Calculated properties

At the DFT (PBEsol) level, 4H-SiC in P6_3mc shows a lattice constant a of 3.085 Å and a lattice constant c of 10.10 Å. Experiment gives it a = 3.08 Å (4H, may contain about 1 at% Al, X-ray diffraction).

According to DFT (PBE), the (0001) beta-Si3N4 surface (4.4-Å-thick slab) has a calculated band gap of 1.21 eV. Experiment gives bulk Si3N4 (amorphous) a band gap of 5.0 eV (stoichiometric).

At the PBE0@PBE level, the (110) ZnCdMg2O4 surface in P4mm (11.0-Å-thick slab) shows an electron affinity of 2.97 eV.

At the DFT (PBEsol) level, AlNiRuTi in P4mm shows a bulk modulus of 199 GPa.

According to MACE-MPA-0 (machine-learned potential), the (010) Al2Se3 surface in Cc (13.4-Å-thick slab) has a surface energy of 0.41 J/m².

According to DFT (PBE), Cu substituting for Fe (next to 8 Pd and 4 Pt) in Fe2Pt3Pd3 in P4mm (12.5% Cu) has a lattice constant a of 3.898 Å, a lattice constant c of 7.777 Å, a mean distance from the doped site to its 12 nearest neighbours of 2.770 Å and a change in volume per atom of -0.205 %.

According to HSE06@PBE, ZrHfBr8 in P2 has a calculated widest gap near the Fermi level of 4.237 eV and a calculated gap between filled and empty levels of 4.237 eV.

At the r2SCAN meta-GGA level, the V_Cu^{0} defect in CuBa2O2Cl in R-3m (24 atoms/cell) shows a calculated widest gap near the Fermi level of 2.771 eV and a calculated gap between filled and empty levels of 0.000 eV.

At the r2SCAN meta-GGA level, PdPt3Ge2Si2 in Pm shows a density of states within about 0.4 eV of the Fermi level of 0.251 states/eV per atom.

At the MACE-MPA-0 (machine-learned potential) level, the (11-20) surface of MnFePtNi in R3m (6.7 Å film) (remark: not the ground state) shows a surface energy of 2.06 J/m².

According to PBE+D3(BJ), the (11-20) Ga3As2Sb surface in P3m1 (8.3-Å-thick slab) has an ionization potential of 4.76 eV.

At the MACE-MPA-0 (machine-learned potential) level, WSSe in Pm (remark: doubtful: it includes the strain energy of another functional's geometry) shows an energy of formation of -0.65 eV per atom.